Computed values

cubic diamond (C), Si–vacancy pair (V_C–Si_C), charge -1, spin 1/2, about C2h symmetry, nucleus: C with 4 C at 1.53 to 1.55 Å, 2.46 Å from the atom with the most spin, mean of 4 alike; r2SCAN on HSE06 geometries (remark: in a test radical the isotropic part was over 25% off the all-electron value); A_iso(¹³C) 8.80 MHz; dipolar ¹³C hyperfine coupling constant T (A∥ = a_iso + 2T) 2.21 MHz